{"compound": "monoclinic Ti₃Sn₄Ge₂F₂₄", "space_group": "C2, no. 5", "method": "rev-vdW-DF2", "calculated band gap [eV]": 2.91}
{"compound": "rhombohedral CsTh₃S₄", "space_group": "R3̄m, no. 166", "method": "r²SCAN", "calculated band gap [eV]": 0.00}